Computed values

DFT-HSE06 run on zincblende boron monoarsenide, interstitial Fe (Feᵢ) diffusion, neutral, unpaired electrons: 2 (remark: this method missed its lab check) finished: migration barrier in all three dimensions = 2.06 eV
r²SCAN+U run on silver cobalt fluoride (Ag₂CoF₆) (P4₂/mnm) finished: computed bandgap = 0.00 eV